First-principles data

With rSCAN, we obtain for LaCu2Si2(100) (space group #139) (4.1 Å thick film) (remark: doubtful: it includes the strain energy of another functional's geometry) a γ_surf of 1.47 J/m².
With MACE-MPA-0+D3(BJ) (machine-learned potential), we obtain for Cd6SeTe5 (space group #8) a compression modulus of 39 GPa.
With r2SCAN meta-GGA, we obtain for ordered Hf0.5Zr0.5Br3Cl (space group #1) (remark: doubtful: it includes the strain energy of another functional's geometry) an energy relative to the composition-weighted average of HfZrCl8 and HfZrBr8 in their P2 forms of 0.962 meV per atom.
Calculations on SnO2(0001) (space group #154) (8.5 Å thick film) with optB88-vdW yield a conduction band minimum below the vacuum level of 5.75 eV. Experiment gives SnO2 (P42/mnm) an electron affinity of 4.8 eV.
Calculations on ordered Na0.5Li0.5Se (space group #156) with revPBE yield a volume of 24.5 Å^3/atom.
With RPBE, we obtain for the (10-10) surface of hexagonal ReB2 (space group P63/mmc) (10.1 Å film) (remark: doubtful: it includes the strain energy of another functional's geometry) a γ_surf of 3.01 J/m².
With RPBE, we obtain for YScAl2O6 (space group #155) a volume of 10.3 Å^3/atom.
Calculations on TiWSi4(110) (space group #22) (6.1 Å thick film) with MACE-MPA-0 (machine-learned potential) yield a γ_surf of 2.36 J/m².
With DFT (PBE), we obtain for N at the C position in LaB5C (space group #99) (sublattice concentration 1/4) an a-axis length of 4.183 Å, a c of 3.929 Å, an average bond length at the dopant site (5 nearest neighbors) of 1.690 Å and a change in cell volume per atom of 0.251 %.
With DFT (PBE), we obtain for YAlInN3 (space group #156) (remark: doubtful: it includes the strain energy of another functional's geometry) a ΔH_f of -0.87 eV/atom.
Calculations on ordered LiTa0.5Nb0.5O3 (space group #5) with DFT (PBEsol) yield a volume of 11.9 Å^3/atom.
Calculations on Sb at the S position (site 1 of 4) in ordered W0.25Mo0.75S2 (space group #25) (sublattice concentration 1/16) with DFT-LDA (remark: doubtful: the moment doesn't fit the electron count, so bands are partly filled on this k-mesh) yield a net spin magnetic moment per cell of 0.701 μB and a maximum spin magnetic moment on a single atom of 0.095 μB.
Calculations on a sheet of α-MgCl2 (space group R-3m) (4 layers) with r2SCAN+D4 yield a conduction band minimum below the vacuum level of 1.85 eV.
With DFT-LDA, we obtain for a two-dimensional (2D) nanosheet of 1T-PtSSe (2 ML) (remark: doubtful) a conduction band minimum below the vacuum level of 5.57 eV.
Calculations on a neutral N vacancy defect in AlN (space group #216) (Al-rich limit, 32-atom supercell) with SevenNet-0 (machine-learned potential) yield a formation enthalpy of 2.84 eV.
With LDA (VWN), we obtain for FeB(001) (space group #62) (9.9 Å thick film) a density of electronic states g(E) within roughly 0.2 eV on either side of the Fermi level of 0.758 states/eV per atom, a DOS spin polarization near E_F of -51.87 % and a maximum spin magnetic moment on a single atom of 1.863 μB.